Calculated properties

K2NiF4-type Ca2GeO4
functional: r2SCAN
magnetic moment: 0.00 μB/atom

scheelite-type RbTcO4 (space group I41/a)
functional: r2SCAN
magnetic moment: 0.00 μB/atom

ZnMg2F6 (space group P42/mnm)
functional: r2SCAN
magnetic moment: 0.00 μB/atom

CuYTe2 (space group P3m1)
functional: r2SCAN+rVV10
magnetic moment: 0.00 μB/atom

LiBa2Ge3 (space group P6/mmm)
functional: r2SCAN
magnetic moment: 0.00 μB/atom

Heusler InAg2Y
functional: r2SCAN
magnetic moment: 0.00 μB/atom

Ti2Ga5NaO12 (space group Pbam)
functional: r2SCAN
magnetic moment: 0.00 μB/atom

K3H2(OH) (space group Cm)
functional: rev-vdW-DF2
magnetic moment: 0.00 μB/atom

La4Te3 (space group I-43d)
functional: r2SCAN+rVV10
magnetic moment: 0.00 μB/atom

AlCsSbBr7 (space group Cm)
functional: r2SCAN
magnetic moment: 0.00 μB/atom

Sn2La3Na3Se8 (space group R3m)
functional: r2SCAN
magnetic moment: 0.00 μB/atom

Ni6VSc (space group P63/mmc)
functional: r2SCAN
remark: the magnetic order is undecided
magnetic moment: 0.02 μB/atom